DFT results

According to r2SCAN, ZnSiO3 (R32) (-1.5% biaxial strain in the (0001) plane, other dimensions held) has an electron band mass of 0.35 m₀.